First-principles data

tetragonal BiSn2InAu4 (space group I4/mmm) by r2SCAN meta-GGA → unscreened free-electron (Drude) plasma energy 8.21 eV, minimum unscreened plasma energy over polarizations 8.13 eV, lowest plasmon energy 10.03 eV, −ε1/ε2 at 633 nm 1.6, total solar absorptance of an opaque surface 14 %, VLT (10 nm film) 18 %